Crystal	Symmetry	experiment	Functional	Remark	Result
platinum	-	shear modulus = 61 GPa (fcc, commercial purity), Young's modulus = 168 GPa (fcc), C11 = 346.7 GPa (cubic, single crystal), C12 = 251 GPa (cubic, single crystal, 298 K)	LDA	-	DOS near E_F (about ±0.2 eV) 1.732 states/eV per atom; average v_F 4.449 10⁵ m/s; Voigt–Reuss–Hill shear modulus 73.03 GPa; VRH-averaged elastic modulus E 203.3 GPa; stiffness matrix element C11 388.2 GPa; stiffness matrix element C12 274.6 GPa
Ni₃Rb₂S₄	No. 69	-	PBEsol	without LO-TO splitting	top zone-centre optical mode 378 cm-1